Computed values

Compound; Case; Theory; Remark; Ionization energy [eV]
Cd2AsBr; ultrathin sheet, +2.4% in-plane uniaxial strain perpendicular to the shortest lattice vector; r2SCAN; doubtful: the result may owe much to the strain of another method's geometry; 4.49